According to ωB97M-V//r²SCAN+rVV10, Ga(NMe2)3 adsorbed on α-cristobalite SiO2(101) with 4.9 single silanols per nm² (coverage 0.61 per nm², intact) (remark: the same calculation in r2SCAN+rVV10 missed its lab check; counts from the monomer, though the vapour can be largely dimers; at best metastable, as a reacted form is lower in r2SCAN+rVV10) has an adsorption energy (negative if bound) of -1.30 eV.